- tetragonal Ca2Ag4ZnAl3 (P-4m2, no. 115), neutral Ag-site vacancy (V_Ag) (site 3 of 3), 30-atom cell, from the pure elements: r²SCAN+rVV10 defect formation energy 1.0 eV
- monoclinic Sc6As3PS2 (C2/m, no. 12), neutral antisite P on the As sublattice (P_As) (site 1 of 2), 36-atom cell, from the pure elements: SG4 (remark: doubtful: it includes the strain energy of another functional's geometry) defect formation energy -0.3 eV
- HfSn3O8 (Cm), neutral O vacancy (site 6 of 8), 36-atom cell, from the pure elements: SevenNet-l3i5+D3(BJ) (machine-learned potential) defect formation energy 4.3 eV
- ScFe4Al8 (I4/mmm), neutral Sc-on-Fe antisite, 26-atom cell, from the pure elements: r²SCAN defect formation energy 2.0 eV
- tetragonal SrCu2B2O6 (I4/mcm, no. 140), neutral F interstitial (F_i), 44-atom cell, from the pure elements: r²SCAN+D3(BJ)-ATM (remark: not the ground state; doubtful: it includes the strain energy of another functional's geometry) defect formation energy -1.9 eV
- trigonal NbTi2Si2C5 (P3m1, no. 156), neutral Nb self-interstitial (Nb_i), 30-atom cell, from the pure elements: r²SCAN+SOC (remark: doubtful: the cells may differ in a second way, such as a distortion that only some of them made, so their differences needn't come from the stated change) defect formation energy -0.5 eV
- Hf6NO (R-3), neutral N vacancy, 32-atom cell, from the pure elements: HSE06 (remark: doubtful: it includes the strain energy of another functional's geometry) defect formation energy 3.7 eV
- La3RhPt2In3 (P31m), neutral In interstitial, 27-atom cell, from the pure elements: r²SCAN+rVV10 (remark: doubtful: a label or description may not fit the structure that was computed) defect formation energy 2.3 eV